DFT results

Measurements on Si0.5Ge0.5 (alloy, amorphous) find an optical gap of 1.43 eV (film, hydrogenated a-Si,Ge:H, about 50 at.% Ge, magnetron sputtered, Tauc plot). HSEsol predicts that SiGe (Pmma) ((010)-plane biaxial strain: +3%) has a calculated band gap of 0.37 eV.
GW (G₀W₀@LDA) predicts that rubidium sulfide (Rb2S) (P63/mmc) (constrained to the K2S lattice) has a calculated band gap of 4.50 eV.
HSE predicts that Cd2HfGeO6 (R3) (pressure: 4 GPa) has a calculated band gap of 3.92 eV.
GGA-PBEsol predicts that CoPt3Si4 (Pm) ((001)-plane biaxial strain: +1%) has a calculated band gap of 0.00 eV.